{"formula": "HfTiSi2O8", "sg": "I-4m2", "case": "+2.4% biaxial strain in (001), no Poisson relaxation", "xc": "PBEsol", "hole conductivity effective mass (directional harmonic mean) [m0]": 2.255}
{"formula": "Sr3GaPO7", "sg": "P63mc", "case": "on the lattice of Ba3GaPO7", "xc": "PBE", "remark": "doubtful", "hole conductivity effective mass (directional harmonic mean) [m0]": 2.810}
{"formula": "In2AlPAs2", "sg": "Cm", "case": "at 8 GPa", "xc": "MS2", "hole conductivity effective mass (directional harmonic mean) [m0]": 0.209}
{"formula": "GeSi5C6", "sg": "Cm", "case": "cell parameters taken from PbSi5C6", "xc": "GFN1-xTB (tight binding)", "hole conductivity effective mass (directional harmonic mean) [m0]": 0.692}